{"formula": "Mg2YAu", "sg": "Cmcm", "case": "(010) surface, 15.2 Å film", "xc": "DFT-r2SCAN", "specific surface energy [J m-2]": 1.03}
{"formula": "TiGeO4", "sg": "Pmc21", "case": "Vac_Ti^0, supercell of 24 atoms", "xc": "r2SCAN+rVV10", "total spin moment per cell [μB]": 2, "largest local magnetic moment (spin contribution) [μB]": 0.670}
{"formula": "Mg2Zn2SeTe3", "sg": "P1", "xc": "DFT-HSE06", "calculated largest energy gap near the Fermi level [eV]": 1.777, "calculated gap between the highest occupied and lowest unoccupied levels [eV]": 1.777}
{"formula": "Ag9Cu3Sn4", "sg": "Pm", "case": "Pb_Sn (site 4 of 4), 1/8 substitution", "xc": "SCAN+rVV10", "remark": "doubtful: it includes the strain energy of another functional's geometry", "substitutional energy [eV]": 0.36}
{"formula": "W2AlInO8", "sg": "Cm", "xc": "SOGGA", "excess enthalpy over a mechanical mixture of C2/m WAlO4 and C2/m WInO4 [meV per atom]": 16.47}
{"formula": "Sc8As3PSe4", "sg": "R-3m", "xc": "r2SCAN+D3(BJ)", "average DOS within approximately ±0.4 eV of the Fermi level [states/eV per atom]": 0.407}
{"formula": "Y3RhGa3Sn2", "case": "film, in (10-10) orientation,, thickness t ≈ 12 Å (ordered-cell indices), Pb substitution at the outermost Sn sites", "xc": "HSE12s", "calculated bandgap [eV]": 0.00}
{"formula": "YTiNO2", "sg": "I212121", "case": "Vac_Ti^0, 40-atom supercell, referenced to the pure elements", "xc": "DFT-PBEsol", "formation energy E_f [eV]": 7.95}